Computed values

| Crystal | Space group | Method | Remark | Highest optical phonon frequency at Γ [cm-1] |
|---|---|---|---|---|
| SrPdGa | P-6m2 | SevenNet-l3i5 (machine-learned potential) | without LO-TO splitting | 167 |